Te-substituted Si$_3$Ge (P-4m2, 3.12% of Ge atoms replaced, dopant density 3.8×10²⁰ cm⁻³), ordered alloy, periodic array of neutral dopants, at the undoped r2SCAN lattice
functional: r²SCAN
remark: not checked against measurements
SOC correction to E$_F$ − E$_C$ in a rigid-band model of the pristine host at equal electron density: 0.000 eV

cubic SrTiO$_3$ (Pm-3m) containing 1.0×10²¹ cm⁻³ substitutional Cl on O sites (2.08% site fraction), periodic array of neutral dopants, at the undoped r2SCAN lattice
functional: r²SCAN
remark: not checked against measurements; forms that distort the whole host were lower
SOC correction to E$_F$ − E$_C$ in a rigid-band model of the pristine host at equal electron density: 0.010 eV